Relaxed structures from a DFT study of these cases:
- a Si dangling bond (backed by one Ge, one O and one Si) with B in place of the Si near the interface of SiO2 on Si0.5Ge0.5(001) strained to Si
- a Si dangling bond (backed by one Ge, one O and one Si) near the interface of SiO2 on Si0.5Ge0.5(001) strained to Si

They can include metastable forms and reference structures, such as a clean host or a free molecule. Learned potentials proposed many of the starting structures, and made any amorphous part.

A periodic cell (BGe44H5O69Si88), relaxed in r2SCAN:
207
Lattice="10.8886 0 0 0 10.8886 0 0.5626 0.159 30.5215" pbc="T T T"
O 2.839 8.111 0.137
O 8.37 2.626 0.242
Si 1.66 7.049 0.6
Si 3.894 9.289 0.629
Si 4.285 4.098 0.664
Si 7.559 7.367 0.715
Si 7.257 1.518 0.752
Si 9.498 3.702 0.791
Si 9.216 9.155 0.79
B 1.222 0.976 0.95
Si 2.769 5.388 1.912
Si 8.352 5.46 1.937
Ge 5.637 8.211 1.91
Ge 0.242 2.512 2.015
Ge 5.678 2.762 2.025
Ge 0.153 8.205 2.013
Si 2.722 10.878 1.951
Si 8.267 10.824 2.138
Ge 4.177 1.341 3.331
Ge 4.223 6.755 3.297
Si 1.514 4.014 3.374
Si 7.018 4.143 3.413
Ge 9.699 6.751 3.427
Ge 9.677 1.276 3.502
Si 1.508 9.531 3.454
Si 6.874 9.524 3.479
Si 2.901 8.156 4.749
Si 2.889 2.737 4.781
Si 8.343 2.761 4.798
Ge 0.164 5.346 4.831
Ge 5.57 5.408 4.807
Si 8.302 8.165 4.789
Ge 5.514 10.872 4.847
Ge 0.143 10.799 4.918
Ge 1.55 1.363 6.223
Ge 6.977 1.377 6.194
Si 9.654 4.046 6.25
Si 4.205 4.062 6.217
Ge 1.573 6.779 6.187
Ge 6.972 6.8 6.217
Si 4.162 9.494 6.227
Si 9.613 9.466 6.257
Ge 5.606 2.752 7.628
Si 2.878 5.4 7.626
Si 8.302 5.392 7.615
Ge 0.16 8.146 7.618
Ge 5.584 8.194 7.632
Si 2.842 10.838 7.627
Si 8.289 10.853 7.62
Ge 0.158 2.726 7.657
Ge 4.196 1.347 9
Si 1.551 4.067 9.043
Ge 9.657 6.754 9.019
Si 1.513 9.508 9.037
Si 6.956 9.538 9.043
Ge 9.633 1.331 9.053
Si 6.987 4.077 9.051
Ge 4.205 6.791 9.052
Si 2.898 2.735 10.433
Ge 11.041 5.373 10.446
Si 2.859 8.195 10.446
Si 8.31 8.162 10.384
Ge 5.559 10.881 10.441
Si 8.311 2.741 10.465
Ge 5.607 5.404 10.465
Ge 11.026 10.827 10.466
Ge 1.569 1.347 11.84
Ge 1.544 6.77 11.844
Si 9.602 9.47 11.814
Si 4.176 9.561 11.85
Ge 6.919 1.394 11.871
Si 4.226 4.062 11.863
Si 9.67 4.057 11.876
Ge 7.014 6.807 11.857
Ge 10.966 8.111 13.21
Ge 5.596 8.239 13.195
Si 8.227 10.798 13.171
Ge 11.082 2.721 13.256
Si 2.918 5.406 13.253
Si 8.349 5.41 13.28
Si 2.872 10.882 13.316
Ge 5.568 2.789 13.371
Ge 9.615 1.242 14.496
Ge 4.278 6.845 14.622
Si 1.467 9.44 14.555
Si 1.6 4.07 14.653
Si 7.028 4.146 14.74
Si 6.922 9.535 14.671
Ge 4.178 1.39 14.822
Ge 9.648 6.773 14.76
Si 10.943 10.718 15.861
Si 8.386 2.655 15.959
Si 2.815 8.165 15.966
Ge 11.138 5.381 16.093
Ge 5.827 5.71 16.125
Si 8.273 8.233 16.082
Si 3.031 2.99 16.221
Ge 5.626 10.885 16.179
O 1.085 0.882 16.579
Si 10.088 3.602 17.246
Si 7.328 1.168 17.42
Si 4.245 4.596 17.362
Si 1.842 6.578 17.394
Si 3.986 9.602 17.363
Si 9.448 9.751 17.369
Si 0.813 1.996 17.725
O 2.307 2.649 17.712
Ge 6.951 7.192 17.784
O 3.079 5.63 17.912
O 8.423 10.928 17.915
H 3.064 10.557 18.041
O 5.032 3.972 18.646
H 9.652 3.997 18.597
O 6.834 2.018 18.726
O 1.131 7.21 18.716
O 10.015 8.965 18.698
Si 5.349 8.57 18.904
O 11.236 1.2 19.056
Si 6.348 3.413 19.39
O 7.567 4.491 19.426
O 9.619 6.421 19.474
Si 10.661 7.675 19.45
Si 8.034 6.043 19.659
O 5.944 9.87 19.744
O 4.772 7.545 20.059
Si 10.957 1.246 20.645
O 5.894 3.119 20.898
O 11.074 8.147 20.943
O 9.367 1.197 21.019
O 0.712 2.623 21.164
O 7.769 6.353 21.247
Si 5.661 10.432 21.244
O 4.671 0.816 21.316
O 0.73 10.787 21.276
O 3.298 3.019 21.507
Si 4.586 7.69 21.668
Si 4.747 2.376 21.753
O 1.603 4.99 21.948
Si 10.956 9.443 21.904
O 7.066 10.918 21.856
O 3.064 7.286 22.031
Si 8.623 0.265 22.131
Si 1.817 3.368 22.07
O 4.957 9.221 22.072
O 9.373 9.718 22.142
O 5.549 6.695 22.491
Si 7.05 6.14 22.69
Si 2.362 6.09 22.864
O 7.034 4.581 23.151
O 5.233 2.572 23.289
O 0.789 9.159 23.313
O 8.774 0.959 23.578
O 1.569 2.805 23.561
O 3.514 5.245 23.63
O 7.74 7.003 23.878
O 1.405 6.717 24.001
Si 6.247 3.533 24.116
H 2.035 3.192 24.31
Si 0.69 8.076 24.505
O 10.056 7.711 24.816
Si 8.097 1.206 25.016
O 7.247 2.582 24.954
O 5.401 4.403 25.192
Si 3.955 5.111 25.168
Si 8.591 7.24 25.234
O 7.155 10.816 25.399
O 2.813 4.148 25.808
O 1.35 8.682 25.837
O 4.018 6.563 25.857
O 9.294 1.399 26.09
O 8.662 5.84 26.06
O 7.983 8.415 26.181
O 5.454 8.79 26.202
H 2.933 10.603 26.289
Si 6.869 9.571 26.409
O 0.716 2.746 26.559
Si 4.546 7.65 26.934
Si 2.215 9.499 26.933
Si 10.157 2.269 27.138
Si 1.992 3.588 27.079
O 9.336 3.627 27.482
Si 8.911 5.193 27.523
O 3.277 8.43 27.569
O 2.971 2.604 27.906
O 6.866 10.222 27.899
O 5.157 4.124 27.985
O 1.568 4.861 27.972
O 5.383 6.812 28.049
O 1.253 10.118 28.085
O 10.104 6.052 28.247
O 5.264 1.458 28.349
O 10.464 1.3 28.409
O 7.528 5.285 28.351
Si 4.414 2.808 28.603
Si 5.947 5.403 28.627
Si 6.108 0.234 29.01
Si 0.548 5.535 29.028
Si 11.238 10.957 29.124
O 1.367 6.698 29.802
H 7.8 7.303 29.807
O 10.191 9.947 29.832
O 5.084 10.163 29.815
O 7.224 0.897 29.966
O 10.933 4.389 30.038
O 4.168 3.123 30.181
O 5.681 5.32 30.229
O 1.313 0.672 30.302

A periodic cell (BGe44H5O69Si88), relaxed in HSE06:
207
Lattice="10.8886 0 0 0 10.8886 0 0.5626 0.159 30.5215" pbc="T T T"
O 2.846 8.113 0.154
O 8.367 2.633 0.267
Si 1.67 7.049 0.611
Si 3.899 9.291 0.641
Si 4.295 4.102 0.664
Si 7.567 7.367 0.739
Si 7.259 1.52 0.765
Si 9.494 3.707 0.813
Si 9.222 9.156 0.802
B 1.216 0.973 0.945
Si 2.78 5.391 1.917
Ge 5.64 8.213 1.922
Ge 0.245 2.509 2.021
Ge 5.676 2.762 2.035
Si 8.351 5.462 1.96
Ge 0.157 8.203 2.023
Si 2.715 10.875 1.954
Si 8.268 10.824 2.146
Ge 4.171 1.341 3.334
Ge 4.225 6.757 3.306
Si 1.521 4.015 3.374
Si 7.015 4.145 3.425
Ge 9.701 6.754 3.439
Ge 9.677 1.278 3.509
Si 1.509 9.533 3.461
Si 6.877 9.526 3.487
Si 2.889 2.739 4.785
Si 8.342 2.763 4.802
Ge 0.17 5.344 4.833
Ge 5.568 5.411 4.816
Si 2.902 8.159 4.752
Si 8.303 8.169 4.795
Ge 5.511 10.875 4.849
Ge 0.142 10.798 4.923
Ge 1.55 1.364 6.224
Ge 6.977 1.378 6.195
Si 4.202 4.063 6.221
Ge 1.577 6.779 6.189
Ge 6.973 6.801 6.221
Si 4.161 9.496 6.229
Si 9.655 4.048 6.25
Si 9.611 9.468 6.262
Ge 5.606 2.754 7.627
Si 2.878 5.4 7.629
Si 8.304 5.392 7.614
Ge 0.16 8.146 7.615
Ge 5.583 8.197 7.633
Si 2.843 10.838 7.627
Si 8.287 10.853 7.621
Ge 0.157 2.728 7.657
Ge 4.195 1.349 8.998
Si 1.551 4.069 9.041
Si 6.989 4.079 9.048
Ge 9.657 6.756 9.017
Si 1.513 9.508 9.033
Si 6.956 9.54 9.042
Ge 9.63 1.334 9.053
Ge 4.203 6.793 9.052
Si 2.897 2.737 10.428
Ge 11.042 5.376 10.443
Si 2.855 8.198 10.443
Si 8.309 8.164 10.379
Ge 5.56 10.884 10.438
Si 8.308 2.744 10.463
Ge 5.608 5.405 10.459
Ge 11.026 10.827 10.46
Ge 1.569 1.346 11.833
Ge 1.543 6.774 11.843
Si 9.6 9.472 11.807
Si 4.171 9.565 11.843
Ge 6.918 1.396 11.871
Si 4.224 4.063 11.854
Si 9.666 4.06 11.868
Ge 7.013 6.809 11.852
Ge 11.079 2.723 13.242
Si 2.919 5.406 13.243
Ge 10.963 8.116 13.207
Ge 5.59 8.241 13.183
Si 8.227 10.795 13.163
Si 8.347 5.411 13.27
Si 2.87 10.882 13.309
Ge 5.561 2.791 13.366
Ge 9.617 1.243 14.484
Si 1.598 4.07 14.636
Ge 4.274 6.847 14.614
Si 1.468 9.445 14.552
Si 7.024 4.15 14.728
Si 6.916 9.535 14.658
Ge 4.171 1.39 14.816
Ge 9.639 6.776 14.751
Si 8.382 2.656 15.936
Si 10.938 10.719 15.854
Si 2.813 8.166 15.96
Ge 11.137 5.382 16.068
Ge 5.824 5.714 16.114
Si 8.255 8.229 16.071
Si 3.017 2.991 16.209
Ge 5.624 10.883 16.167
O 1.069 0.867 16.604
Si 10.081 3.607 17.218
Si 4.237 4.596 17.344
Si 9.434 9.746 17.344
Si 7.327 1.171 17.4
Si 1.837 6.574 17.379
Si 3.987 9.601 17.356
Si 0.8 2.005 17.722
O 2.291 2.656 17.694
Ge 6.943 7.188 17.782
O 3.074 5.63 17.892
O 8.42 10.931 17.887
H 3.068 10.557 18.029
O 5.032 3.972 18.62
H 9.633 4.018 18.559
O 6.834 2.028 18.698
O 1.115 7.202 18.695
O 10.005 8.953 18.662
Si 5.343 8.573 18.906
O 11.221 1.248 19.071
Si 6.341 3.412 19.372
O 7.559 4.49 19.422
Si 10.652 7.677 19.429
O 9.61 6.425 19.473
Si 8.031 6.038 19.659
O 5.935 9.87 19.743
O 4.767 7.553 20.061
Si 10.947 1.268 20.658
O 5.873 3.111 20.872
O 11.073 8.169 20.91
O 9.361 1.214 21.038
O 0.7 2.635 21.196
O 7.771 6.34 21.247
Si 5.656 10.432 21.242
O 4.665 0.813 21.312
O 0.72 10.802 21.266
O 3.288 3.014 21.516
Si 4.739 2.372 21.742
Si 4.59 7.695 21.668
O 7.062 10.917 21.848
Si 10.949 9.454 21.881
O 1.604 4.991 21.977
O 3.073 7.281 22.032
Si 8.617 0.264 22.131
Si 1.816 3.37 22.092
O 4.953 9.225 22.072
O 9.367 9.721 22.116
O 5.564 6.713 22.49
Si 7.056 6.141 22.691
Si 2.367 6.099 22.876
O 7.02 4.585 23.154
O 5.239 2.567 23.271
O 0.775 9.164 23.289
O 8.767 0.93 23.588
O 1.582 2.803 23.58
O 3.517 5.26 23.643
O 7.76 6.992 23.877
O 1.415 6.742 24.004
Si 6.241 3.525 24.108
H 2.027 3.208 24.329
Si 0.69 8.099 24.495
O 10.063 7.725 24.818
O 7.246 2.576 24.936
Si 8.097 1.206 25.021
O 5.386 4.373 25.191
Si 3.957 5.109 25.177
Si 8.602 7.247 25.234
O 7.155 10.826 25.428
O 2.8 4.17 25.818
O 1.349 8.727 25.814
O 4.05 6.558 25.863
O 9.297 1.418 26.085
O 8.684 5.854 26.067
O 7.983 8.422 26.172
O 5.46 8.793 26.229
H 2.948 10.618 26.313
Si 6.873 9.575 26.426
O 0.724 2.746 26.578
Si 4.55 7.649 26.945
Si 2.215 9.508 26.932
Si 10.16 2.273 27.141
Si 1.998 3.591 27.091
O 9.345 3.634 27.484
Si 8.925 5.201 27.527
O 3.264 8.42 27.553
O 2.998 2.614 27.897
O 6.873 10.219 27.917
O 5.189 4.12 27.992
O 1.571 4.845 28.002
O 5.376 6.809 28.065
O 1.252 10.116 28.087
O 7.54 5.305 28.348
O 10.119 6.052 28.253
O 10.459 1.291 28.402
O 5.275 1.457 28.363
Si 4.434 2.813 28.605
Si 5.961 5.407 28.633
Si 6.116 0.235 29.025
Si 0.553 5.535 29.047
Si 11.235 10.954 29.124
O 1.379 6.691 29.817
H 7.817 7.295 29.832
O 10.198 9.947 29.844
O 5.094 10.169 29.835
O 7.227 0.902 29.98
O 10.921 4.41 30.066
O 4.178 3.135 30.177
O 5.7 5.317 30.233
O 1.309 0.677 30.299
